DFT results

* α-cristobalite SiO2(101) with single silanols (one OH per surface Si) at 4.9 per nm², reaction O-H* + Cu(acac)2 → O-Cu(acac)* + Hacac (first ligand exchange), surface supercell of 1.63 nm²: rev-vdW-DF2//r²SCAN+rVV10 (remark: r2SCAN+rVV10 missed its lab check on barriers) forward reaction barrier from the adsorbed state 0.48 eV, transition-state energy relative to the separated reactants -0.80 eV, energy barrier of the reverse surface reaction, from adsorbed products 0.09 eV, overall activation energy, largest rise from any state to a later one, with desorption included 1.41 eV
* OH/H-terminated Si(100)-(2×1), one OH and one H per dimer, with the OH groups all on one side of the row, etch step (*Si)2(*SiH)Si(OH) + HF(g) → (*Si)2SiF(OH) + *SiH2 (HF breaking the Si-Si dimer bond), cell area 1.18 nm²: ωB97M-V//r²SCAN+rVV10 with a CCSD(T) cluster correction (remark: r2SCAN+rVV10 missed its lab check on barriers; a higher saddle may lie on the way; a lower path may exist) intrinsic barrier from the adsorbed state 2.17 eV, transition-state energy relative to the separated reactants 1.51 eV, E_a,rev 3.01 eV